| Formula | System | Functional | Remark | in-plane IR intensity per cell (x + y) [km/mol] |
|---|---|---|---|---|
| (101)-oriented alpha-cristobalite SiO2 with 4.9 Q3 Si-OH surface sites per nm² | band of the umbrella of CH3 bonded to Si (3 modes per cell) at the reacting site before the step O-SiMe3* + Si2Cl6 → O-Si(SiCl3)Cl2* + SiMe3Cl (earlier: SiMe3(NMe2) binds at O-H and loses NMe2 as HNMe2; SiCl3 = trichlorosilyl), cell area 1.6 nm² | GGA-PBEsol | not checked against measurements; rough, from few k-points | 99 |